First-principles data

Task: estimate the r²SCAN+rVV10 result for a surface Hf atom (bonded to 6 O, and to Br of the adsorbate; 1.7 Å below the adsorbate-free surface's top heavy atom; one of 2 alike) beside the adsorbed product of the step O-H* + HfBr4 → O-HfBr3* + HBr on hydroxylated monoclinic HfO2(-111), with 2.3 terminal OH and 2.3 bridging OH per nm² (coverage 0.76 per nm²) (remark: the product may have lower forms).
Answer: minimum bond distance r_min(Hf–O) 1.99 Å, length of the longest hafnium–oxygen bond 2.26 Å and bond length between surface Hf and adsorbate Br 2.87 Å